Calculated properties

crystal  space group  system  method  electron affinity [eV]
LiAlO2  P41212  (001) surface, 6.3 Å film  revTPSS  2.3